DFT results

According to r2SCAN, Fe_Cu in V₅Cu (space group C2/m) (1 in 4) has a density of states within about 0.4 eV of the Fermi level of 1.138 states/eV per atom.
At the PBEsol level, neutral V_In in TaNbIn (space group I4mm) (27-atom cell) shows a density of states within about 0.4 eV of the Fermi level of 0.830 states/eV per atom.